Simulation summary

a-TiO$_{2}$ slab with 4.1 surface OH per nm², reaction O-H* + HfI4 → O-HfI3* + HI, 1.46 nm² cell by optB88-vdW//r2SCAN+rVV10 (remark: not checked against measurements; one patch of a glass that a learned potential made) => ΔE$_{r}$ for forming the adsorbed products from the non-interacting reactants -1.78 eV, energy of the separated products relative to the separated reactants -1.26 eV, energy cost of desorbing the volatile by-product 0.53 eV
H-terminated Si(100)-(2×1), one H per surface dimer atom, reaction Si-H* + Mo(NMe2)4 → Si-Mo(NMe2)3* + HNMe2 (Mo(NMe2)4 = tetrakis(dimethylamido)molybdenum), 1.18 nm² cell by r2SCAN+rVV10 => lower bound on ν$_{imag}$ of the transition state 888 cm-1, ZPE(TS) − ZPE(separated reactants) -0.01 eV
O vacancy with added 2 H near the interface of amorphous Al2O3 on β-Ga2O3(-201), 1.1 Å into the amorphous Al2O3 from interface 1 by r2SCAN (remark: one site in one model; a lower structure may be missing; the passivant doesn't stay bonded at the defect; a nearby site is lower; a lower state of another sort isn't counted; includes a wider rearrangement of the stack; its depth differs with its charge; not checked against measurements) => binding energy (positive if bound) relative to 2 free H atoms (Fermi level at the VBM of β-Ga2O3) 7.21 eV
gaseous SiO(OH)2, name: dihydroxooxosilicon by CCSD(T)//ωB97X-D3(BJ) (remark: not checked against measurements) => vertical ionization energy 11.13 eV, adiabatic ionisation energy 10.48 eV, adiabatic electron affinity E$_{ea}$ 0.58 eV, VDE of the anion 1.79 eV
P at the Mo(001)/TiN(001) coincidence interface, substituting on the most open Mo site, one solute atom per 0.79 nm², matched at 8:9 surface cells, rotated by 45°, TiN strained by -0.7% and -0.7% by r2SCAN (remark: not checked against measurements; an idealized interface, with no sites tried inside the TiN) => ΔE$_{seg}$ (bulk Mo substitutional reference, negative = exothermic segregation) -0.01 eV
a-In–Ga–Zn–O with cation ratio In:Ga:Zn = 1:3:6, O atom (of a hydroxyl; neighbours Ga at 1.89 Å (which has 3 O), Ga at 1.95 Å (4 O); H at 0.988 Å; 0.99 Å from the defect) at an O vacancy holding two H (charge +2; as one H on metal and a hydroxyl; the missing O was bonded to 1 Ga and 3 Zn; nearest metals Ga at 1.7 Å, Zn at 2.0 Å, Zn at 2.1 Å, Zn at 2.4 Å and Ga at 3.3 Å) by HSE06 on r2SCAN geometries (remark: such values missed their lab check; a learned potential made the glass; includes a lasting rearrangement of the glass) => ¹⁷O NMR quadrupolar coupling parameter C_Q 7.16 MHz, EFG tensor asymmetry 0.40
sphalerite ZnSe, tin replacing zinc, charge +2, no free-carrier scattering, 1e20 defects/cm³ by HSE06 (partly with r2SCAN force constants) + T-matrix and Boltzmann transport (remark: the same calculation in r2SCAN missed its lab check on dopants that give free carriers; the change in the bonds probably reaches beyond the atoms calculated) => LTC at 300 K with the defect modelled solely by its mass difference ΔM 15.5 W/(m K)
the gas-phase ligand exchange Al(CH3)2Cl + Al(C2H5)3 → Al(C2H5)(CH3)Cl + Al(C2H5)2(CH3) by ωB97X-D3(BJ) => Al–C internuclear separation for the new bond in the first-listed product 1.94 Å, Mayer bond order of the first product's new aluminum–carbon bond 1.05, Hirshfeld charge q(Al) in the first product 0.57 e, interatomic distance R(Al-C) of the newly created bond in the second product 1.96 Å, Mayer bond order (MBO) of the newly formed Al–C bond in the second product 1.08, Hirshfeld charge on Al in the second product 0.58 e
the reaction BF* → B* + F* on W(110) by harmonic transition-state theory on optB88-vdW//rev-vdW-DF2 (remark: the same calculation in rev-vdW-DF2 missed its lab check on barriers) => decadic logarithm of the forward rate coefficient in s⁻¹ at 200 °C -1.9, decadic logarithm of the forward rate coefficient in s⁻¹ at 300 °C 0.6, decadic logarithm of the forward rate coefficient in s⁻¹ at 400 °C 2.3, log₁₀(k_−1/s⁻¹), reverse step, per site with θ = 1 for each reacting adsorbate, T = 300 °C 4.5
clean Co(0001), surface Co atom (bonded to 9 Co, and to Si and Cl of the adsorbate; 0.2 Å above the adsorbate-free surface's top heavy atom) beside reacted Si(nPr)Cl3 (split into C3H7ClSi (on Co) and 2 × Cl (on Co)), coverage 1.19 per nm² by r2SCAN+rVV10 (remark: other products may be lower) => smallest bond length d(Co–Co) 2.40 Å, longest Co–Co bond length 2.54 Å, substrate–adsorbate bond distance d(Co–Si) 2.34 Å, substrate–adsorbate bond distance d(Co–Cl) 2.40 Å
rearranged form of amorphous SiO2 with F, one impact of a neutral 5 eV Cl atom, incident along the normal, aimed at a point 0.1 Å from the highest Si atom, on a line that passes 0.89 Å from F 0.8 Å above the top and 0.10 Å from Si 0.4 Å below the top, slab at 0 K, depths below the host's highest atom, negative above it by r2SCAN molecular dynamics (remark: one trajectory, not a mean; a learned potential made the glass) => potential energy change at 1.3 fs -0.04 eV, potential energy change at 13.3 fs -0.06 eV, potential energy change at 25.4 fs 0.44 eV, potential energy change at 35.2 fs 1.61 eV, potential energy change at 42.4 fs 1.40 eV, potential energy change at 70.4 fs 2.23 eV
aqueous-phase reaction of the [GeF$_{4}$-F]⁻ anion with water to break the Ge-F bond, 3 further explicit waters, in pure water, associative path by ωB97M-V/SMD//B3LYP-D4 (remark: this method missed its lab check) => E$_{elec}$(PC) rel. to isolated reactants -50.3 kJ mol⁻¹
h-BN (P63/mmc), vacancy of N next to interstitial H, at the measured lattice, charge +1, spin 1/2, about Cs symmetry, nucleus: B with 1 H at 1.22 Å and 2 N at 1.42 Å, 2.77 Å from the atom with the most spin by HSE06 (remark: this charge is never the stable one) => ¹¹B quadrupolar coupling constant C$_{Q}$ 4.10 MHz, asymmetry parameter of the electric-field-gradient (EFG) tensor 0.26, atomic spin population (Voronoi partitioning) 0.058 electrons, s-projected spin magnetization within the atom's PAW sphere 0.018 electrons, integrated p spin density inside the atomic PAW sphere 0.053 electrons
polar orthorhombic (Pca21) Hf0.5Zr0.5O2 with Ca on 3.12% of the cation sites and compensating vacancies on 1.56% of the O sites, (001) film at -2% biaxial strain, one quasi-random Zr16Hf15CaO63 cell, single domain, axis 1 the long one and 3 along the polarization as counted from fluorite by r2SCAN (remark: not checked against measurements) => e31 -0.64 C/m2, e32 -1.66 C/m2, e15 -0.02 C/m2, e24 0.77 C/m2
scission of surface-bound CH$_{3}$C(CH)NC(CH$_{3}$)N into surface-bound CH$_{3}$C(CH)N and CH$_{3}$CN on the Al/Ni termination of NiAl(110) by RPBE//rev-vdW-DF2 (remark: not checked against measurements) => surface reaction energy ΔE, each adsorbate in its own cell 0.39 eV
AgCl(100), reaction Ag(NH3)* + Cl* → Ag vacancy + AgCl(NH3)(g) at a top Ag atom (originally bonded to 4 Cl), 1.81 nm² cell by HSE06-D3(BJ)//r2SCAN+rVV10 (remark: not checked against measurements; the whole slab distorted, so it may not be the real surface) => ΔE$_{des}$ of the etch product 2.20 eV
C11b WSi2(110) / 4 atomic planes of hcp Ru(0001) / C11b WSi2(110) junction, listed from the bottom up, matched at 1:3:1 surface cells, strained by up to 2.5%, close-packed rows parallel by r2SCAN + Landauer transport (remark: this method missed its lab check on sharp joins of pure metals; an idealized interface; sensitive to the cell, as the crystal has few channels; a lower structure may exist) => area-specific resistance 11.7 fΩ m², average electron reflection coefficient 60.4 %, Landauer–Büttiker conductance per unit area 0.05182 ×10¹⁵ S/m²
an extra Cu atom in amorphous Y2O3, mean over cells' lowest sites by DD-PBE0 on r2SCAN geometries (remark: not checked against measurements; a learned potential made the glass) => charge-state transition level (2+/+) referenced to the VBM 2.51 eV
HfF4(100) with one added HfF4 unit, reaction Hf(acac)3* + F* + Sn(acac)2(g) → Hf(acac)4* + SnF(acac)(g) at the added Hf atom (originally bonded to 6 F), 1.52 nm² cell by r2SCAN+rVV10 (remark: not checked against measurements; a state may be metastable; crowded by its periodic images) => ligand-uptake reaction energy 0.57 eV
an isolated pair of neutral F and Cs atoms, lowest electronic state found, head-on collision, by centre-of-mass energy by scalar-relativistic MP2 (remark: not checked against measurements) => classical turning point at 1 eV 1.588 Å, classical turning point at 3 eV 1.523 Å, classical turning point at 10 eV 1.375 Å, classical turning point at 30 eV 1.181 Å, classical turning point at 100 eV 0.951 Å, classical turning point at 300 eV 0.728 Å
aqueous conversion of [SnF3(H2O)3]⁺ (octahedral, singlet) to [SnF3(H2O)4]⁺ (pentagonal bipyramidal, singlet), balanced by liquid water by r2SCAN-D4/SMD//B3LYP-D4 with no outer waters (remark: not checked against measurements) => standard Gibbs energy change (ΔG°, 25 °C) 19.1 kJ mol⁻¹
gas-phase reaction HF → F + H by ωB97M(2)//PBE0-D3(BJ) (remark: not checked against measurements) => 298 K enthalpy of reaction 560.9 kJ mol⁻¹
a-In–Ga–Zn–O with cation ratio In:Ga:Zn = 2:1:2, H atom (of a hydroxyl; nearest O at 1.008 and 1.57 Å; its O has Ga at 1.90 Å (which has 4 O), Zn at 2.06 Å (4 O), Zn at 2.24 Å (5 O)) at interstitial H (charge -1; as a hydroxyl; nearest metals Zn at 2.3 Å, Ga at 2.5 Å, Ga at 2.5 Å, Zn at 2.6 Å and Zn at 2.8 Å) by HSE06 on r2SCAN geometries (remark: such values missed their lab check, which had only other elements; a learned potential made the glass; metals trap two of the electrons, and in HSE06 such forms are almost never as stable as charge +1) => ²H C_Q 0.174 MHz, EFG tensor asymmetry 0.10
gaseous TeCl(NEtMe), name: chloro(ethylmethylamido)tellurium by PBE0-D3(BJ)//ωB97X-D3(BJ) (remark: not checked against measurements) => vertical ionization energy 8.10 eV, vertical electron affinity (VEA) 0.26 eV, adiabatic electron affinity E$_{ea}$ 1.52 eV, VDE of the anion 2.84 eV
surface decomposition of CHOH* to HCO* + H* on the Si termination of NbSi$_{2}$(10$\bar{1}$2) by harmonic transition-state theory on rev-vdW-DF2 (remark: this method missed its lab check on barriers; the surface itself rearranges) => decadic logarithm of the forward rate coefficient in s⁻¹ at 200 °C 9.7, decadic logarithm of the forward rate coefficient in s⁻¹ at 300 °C 10.3, decadic logarithm of the forward rate coefficient in s⁻¹ at 400 °C 10.8, log₁₀(k_−1/s⁻¹), reverse step, per site with θ = 1 for each reacting adsorbate, T = 300 °C 3.2
a-Al$_{2}$O$_{3}$ slab with 7.2 surface OH per nm², reaction [C6H6N]* + MoCl5 → Cl* + [C6H6N]MoCl4 at a full inhibitor layer of aniline (bound by aniline + OH* → C6H6N* + H2O; 4.5 per nm²), less one molecule per cell,, 1.11 nm² cell by rev-vdW-DF2//r2SCAN+rVV10 (remark: not checked against measurements; from a constrained structure, not a true saddle; one patch of a glass that a learned potential made; the slab has a lower form) => transition-state level, with the zero of energy at the separated reactants -0.04 eV, ΔE‡ (from the adsorbed state) 0.57 eV
hydroxylated wurtzite ZnO(0001) (5.6 bridging OH/nm²), surface O atom (bonded to H and 2 Zn; accepting an H bond from O; 0.1 Å above the adsorbate-free surface's top heavy atom) beside the adsorbed product of the step O-H* + Zr(NMe2)4 → O-Zr(NMe2)3* + HNMe2, coverage 0.92 per nm² by r2SCAN ΔSCF on r2SCAN+rVV10 geometries (remark: its lab check passed, but had no case like this; the slab has an unscreened polarization field; the slab's own field lowers the top's lines by roughly 0.2 eV against the substrate's; the product may have lower forms) => O 1s binding energy (referenced to the vacuum level of the adsorbate-free surface, calibrated to one measured line) 534.65 eV, E$_{B}$(O 1s) − E$_{B}$(substrate O 1s) 1.37 eV, initial-state component of the O 1s binding energy shift with respect to the substrate line 0.40 eV
OH adsorbed on Al-terminated θ-CuAl$_{2}$(001), 1.46 nm² cell by r2SCAN+rVV10//rev-vdW-DF2 (remark: not checked against measurements; the surface itself rearranges; lies above a mixture of thinner and denser layers in rev-vdW-DF2) => E$_{f}$ per adsorbate at 5.5 nm⁻² (average, referenced to H$_{2}$O(g) and H$_{2}$(g)) -1.63 eV, E$_{f}$ per adsorbate at 8.2 nm⁻² (average, referenced to H$_{2}$O(g) and H$_{2}$(g)) -1.68 eV
gaseous In(NHMe), name: (methylamido)indium by binary-encounter-Bethe (BEB) theory on Hartree-Fock orbitals with an ωB97M-V threshold (remark: not checked against measurements) => σ$_{ion}$ (total, electron impact, 8 eV) 0.0306 Å², σ$_{ion}$ (total, electron impact, 10 eV) 0.764 Å², σ$_{ion}$ (total, electron impact, 12 eV) 1.60 Å², σ$_{ion}$ (total, electron impact, 15 eV) 2.77 Å², σ$_{ion}$ (total, electron impact, 20 eV) 4.82 Å², σ$_{ion}$ (total, electron impact, 30 eV) 7.43 Å²
unsupported 8-cation-layer (110) slab cleaved from ferroelectric o-ZrO$_{2}$ (Pca21), polar axis c, with 1 HF taken up on each face per 37 Å² cell by r2SCAN+rVV10 (remark: not checked against measurements) => mean cation–fluorine bond length for 1-fold coordinated surface fluorine 1.96 Å, avg. Bader charge of surface F (1-fold cation-coordinated) -0.74 e, mean cation–O bond length for 3-coordinate O at the surface 2.11 Å, mean net Bader charge of surface O coordinated to 3 metal atoms -1.31 e, mean surface M–(μ_2-OH) distance 2.21 Å, average Bader charge on surface OH groups coordinated to 2 metal atoms -0.70 e
the gas-phase dissociation GeMeI → GeMe + I by r2SCAN-D4//ωB97X-D3(BJ) (remark: not checked against measurements) => 0 K bond dissociation energy 2.94 eV
Cu/o-Hf$_{0.5}$Zr$_{0.5}$O$_{2}$/Cu stack in short circuit ((001)-oriented Pca2_1 film, (110)-oriented metal), 8 cation planes thick, ordered alloy, fcc Cu strained to fit the film, abrupt single-domain model, polarization counted from cubic fluorite, planes counted from the interface that the polarization points away from by r2SCAN+rVV10 (remark: not checked against measurements) => layer-averaged cation Bader charge (cation layer 1) 2.59 e, layer-averaged cation Bader charge (cation layer 2) 2.67 e, layer-averaged cation Bader charge (cation layer 3) 2.67 e, layer-averaged cation Bader charge (cation layer 4) 2.68 e, layer-averaged cation Bader charge (cation layer 5) 2.68 e, layer-averaged cation Bader charge (cation layer 6) 2.68 e